First-principles data

1. cubic Au (gold) (Fm3̄m), under biaxial strain of -3% in the (111) plane: r²SCAN (remark: doubtful) elastic strain energy 15.03 meV per atom
2. cubic Pb₂AlNbO₆ (Fm3̄m), shear strain of +1.2% between the [001] and [110] directions: PBEsol (remark: without LO-TO splitting) highest optical phonon frequency at Γ 804 1/cm
3. tetragonal AgBiF₄ (I4₁/amd), under biaxial strain of +1.6% in the (001) plane: r²SCAN lowest ω_opt(Γ) (< 0 if imaginary) 48.14 1/cm
4. rhombohedral Li₄HgN₂ (R3̄m): r²SCAN50 calculated Eg 3.67 eV
5. tetragonal Mg₂AuAg (P4/mmm): HSE06 (remark: doubtful: it includes the strain energy of another functional's geometry) heat of formation -0.42 eV per atom
6. tetragonal Sr₂Li₂CoO₂S₂ (I4/mmm), +0.75% [001] uniaxial strain: HSE06 calculated Eg 0.00 eV
7. rhombohedral CaZn₂WO₆ (R3): GAM (remark: doubtful: it includes the strain energy of another functional's geometry) heat of formation -1.73 eV per atom
8. VMo3 (Immm): HSE06 cell volume per atom 14.8 Å³ per atom
9. monoclinic YScAl₂N₄ (C2/m): r²SCAN static εr 33.9
10. InGaTe3 (P21/m): rVV10 avg. NN distance at the Te site (3 neighbors) 2.870 Å
11. MgHg3ZnTe5 (R3m): SOGGA11 electron band mass 0.07 m0
12. tetragonal W₂IrPt (I4/mmm): r²SCAN basal-plane resistivity scaling figure of merit (ρ0λ) 7.588 10⁻¹⁶ Ω m², bulk resistivity × MFP, c direction 12.65 10⁻¹⁶ Ω m²